Formula & Space group & System & Functional & Remark & Formation energy [eV/atom] \\
\hline
BaSrCu2O3 & No. 2 & - & hybrid DFT (HSE06) & - & -1.78 \\
ScHfAg & Pnma & - & PET-OMAD-S (machine-learned potential) & - & -0.15 \\
Cu6Al & No. 166 & - & r2SCAN+D3(BJ)-ATM & doubtful: it includes the strain energy of another functional's geometry & -0.01 \\
Cu6Se3SCl4 & No. 146 & - & DFT (r2SCAN) & - & -0.29 \\
ThOsSi3 & No. 107 & - & SevenNet-l3i5 (machine-learned potential) & - & -0.67 \\
Sn2ZnO3 & No. 59 & 2D sheet, layer number N = 1 & DFT (LDA) & - & -1.25 \\
Sr2Zn2InGa5 & C2 & - & DFT (r2SCAN) & - & -0.44 \\
La3Pt3Ge & No. 2 & - & r2SCAN+SOC & doubtful: it includes the strain energy of another functional's geometry & -1.13 \\
La4HfTi2O12 & No. 148 & - & hybrid DFT (HSE06) & - & -3.59 \\
La4PSbAs2 & Cmmm & - & DFT-PBEsol & - & -1.46 \\
TaFeB4 & No. 191 & - & DFT (LDA) & doubtful: it includes the strain energy of another functional's geometry & -0.50 \\
MoW3Te8 & No. 6 & - & r2SCAN+D3(BJ) & - & -0.16 \\
LiCa2Y3S6 & No. 12 & - & hybrid DFT (HSE06) & - & -2.19 \\
Sc3Cu2Al & No. 123 & - & hybrid DFT (HSE06) & doubtful: it includes the strain energy of another functional's geometry & -0.37 \\
TiNb2Ru3 & P-3m1 & - & vdW-DF3-opt2 & doubtful: it includes the strain energy of another functional's geometry & -0.36 \\
CdHgSe2 & No. 8 & - & DFT-PBEsol & - & -0.38 \\
Li2BaSiTe4 & No. 121 & - & PET-MAD-S 1.6 (machine-learned potential) & - & -1.08 \\
Cd3Hg2Zn2S7 & No. 160 & - & DFT-PBEsol & - & -0.54 \\
HfTi3Se8 & No. 164 & - & N12 & doubtful: it includes the strain energy of another functional's geometry & -1.08 \\
V3Al & No. 123 & - & DFT (r2SCAN) & - & -0.19 \\
Nb5W4Mo & P4/mmm & - & DFT-PBEsol & - & -0.06 \\
Rb2Pt3S4 & No. 69 & - & optPBE-vdW & doubtful: it includes the strain energy of another functional's geometry & -0.82 \\
Ti3Ni2Pt2Bi4 & No. 5 & - & DFT-PBEsol & - & -0.39 \\
SbAs3P12 & R3m & - & PET-OMat-S (machine-learned potential) & doubtful: it includes the strain energy of another functional's geometry & 0.11 \\
Fe5Co3Pt2 & No. 123 & - & hybrid DFT (HSE06) & doubtful: it includes the strain energy of another functional's geometry & -0.42 \\
Al2Ga2NPAs2 & No. 5 & - & DFT-PBEsol & - & -0.44 \\
Ta4Ti3C7 & R3m & - & PET-MAD-S 1.6 (machine-learned potential) & - & -0.90 \\
TiMo2Si2Ge4 & No. 5 & - & DFT (r2SCAN) & - & -0.25 \\
LaLu2NiAl3Ge2 & No. 38 & - & PET-OMat-S (machine-learned potential) & - & -0.71 \\
Hf2FePdSb2 & No. 122 & - & DFT (r2SCAN) & - & -0.63 \\
YPt2Al & No. 194 & - & DFT (r2SCAN) & - & -1.28 \\
Ta4MoC4 & No. 87 & - & PET-OMAD-S (machine-learned potential) & - & -0.63 \\